Computed values

Formula  Symmetry  Theory  Remark  Highest phonon wavenumber at q = 0 (without LO–TO splitting) [cm^-1]
Sb2S3  Pnma  CHGNet 0.3.0+D3(BJ) (machine-learned potential)  without LO-TO splitting  240